First-principles data

| Compound | Symmetry | System | Method | Result |
|---|---|---|---|---|
| Nb6CN5 | P2/m | - | PBEsol | density of states within about 0.4 eV of the Fermi level 0.428 states/eV per atom |
| hcp iridium | - | -1% (0001) biaxial strain | LDA | density of states within about 0.2 eV of the Fermi level 1.070 states/eV per atom; energy relative to the unstrained cell 6.408 meV/atom; mean in-plane stress, positive in tension -7.472 GPa |
| GeSi3O8 | P2/m | +3% biaxial strain in the (001) plane, other dimensions held | PBEsol | mean distance to the nearest neighbour 1.829 Å; shortest distance from Ge to its first shell of neighbours 1.877 Å; longest distance from Ge to its first shell of neighbours 1.970 Å |
| Cu2NiTe3 | P-6m2 | - | r2SCAN | calculated band gap 0.00 eV |
| WMo3N4 | P-6m2 | -4.5% [0001] uniaxial strain | LDA | density of states within about 0.2 eV of the Fermi level 0.362 states/eV per atom; energy relative to the unstrained cell 47.26 meV/atom; uniaxial stress, positive in tension -33.84 GPa |
| ZrGe3O8 | C222 | +1% biaxial strain in the (001) plane | HSE06@PBE | calculated band gap 3.82 eV |
| Cr3S4 | - | sheet | PBEsol | energy of formation -0.56 eV per atom |
| CuGaTi2O6 | R3 | +0.8% uniaxial strain along [1-100] | SevenNet-0 (machine-learned potential) | volume 10.6 Å³ per atom |